Crystal; System; Theory; Remark; Result
amorphous InGaZnO4 of low density (4.75 g/cm³); "Ga atom (bonded to 4 O; 3.16 Å from the defect) at an O vacancy (charge +2; the missing O was bonded to 1 In and 2 Ga; nearest metals In at 2.0 Å, Ga at 2.7 Å, Ga at 3.0 Å, Ga at 3.2 Å and Ga at 3.7 Å)"; DFT-r2SCAN; "not checked against measurements; a learned potential made the glass; includes a lasting rearrangement of the glass; without the cell's charged background, about 0.2 eV higher per unit of positive charge; with the core hole its sign may differ"; "initial-state Ga 1s binding-energy shift (relative to its element's mean in the defect-free film) -0.08 eV; initial-state Ga 1s binding-energy shift (relative to the same atom without the defect) -0.07 eV"
amorphous SiO2 with 4.1 OH per 100 Å² of surface; "bis(ethylcyclopentadienyl)ruthenium adsorbed on a full inhibitor layer of trimethoxy(propyl)silane (bound by Si(nPr)(OMe)3 + H* → SiC5H13O2* + CH4O; 2.8 per nm²), 1.45 nm² cell, gas at 10 Pa"; transition-state theory on HSE06-D3(BJ)//r²SCAN+rVV10; "not checked against measurements; one patch of a glass that a learned potential made; the slab has a lower form; with estimated vibrations"; log10 of the equilibrium fractional coverage by the intact molecule, ignoring reactions (250 °C) -8.9